## clean W(110) surface, surface W atom (bonded to 10 W, and to Cl and Ti of the adsorbate; 0.1 Å above the adsorbate-free surface's top heavy atom; one of 2 alike) beside the adsorbed product of the step TiCl3* → TiCl2* + Cl* (earlier: TiCl4 dissociates at its bond to Cl), surface coverage 0.88 nm⁻²
RPBE ΔSCF on r2SCAN+rVV10 geometries results
remark: its lab check passed, but had no case like this; the product may have lower forms
BE(W 4f7/2) relative to the Fermi edge with single-line experimental calibration: 31.34 eV
binding energy offset of the tungsten 4f7/2 photoemission peak from the substrate's own peak: -0.05 eV